grain boundary diffusion of Cl along the Σ5 (210)[001] symmetric tilt grain boundary in fcc Ag
functional: PBEsol
remark: the same calculation in r2SCAN missed its lab check; may depend on the cell's width
activation energy in the easiest direction minus the bulk value: -0.83 eV
lowest grain-boundary diffusion activation energy relative to bulk, including the segregation energy: -1.51 eV

Ti diffusion along the coincidence interface of Cu(111) with β-Si3N4(0001), 9:1 surface unit cells, twist angle 0°, in-plane strain in Si3N4 of -0.3% and -0.3%
functional: PBEsol
remark: the same calculation in r2SCAN missed its lab check; an idealized interface; may depend on the cell's width
activation energy in the easiest direction minus the bulk value: -0.41 eV
lowest grain-boundary diffusion activation energy relative to bulk, including the segregation energy: -1.14 eV

Cl diffusion along the coincidence interface of Mo(110) with Si-terminated 3C-SiC(111), 6:5 surface unit cells, twist angle 19.5°, in-plane strain in SiC of 2.3% and 0.2%
functional: RPBE
remark: the same calculation in r2SCAN missed its lab check; an idealized interface; may depend on the cell's width
activation energy in the easiest direction minus the bulk value: -0.72 eV
lowest grain-boundary diffusion activation energy relative to bulk, including the segregation energy: -2.97 eV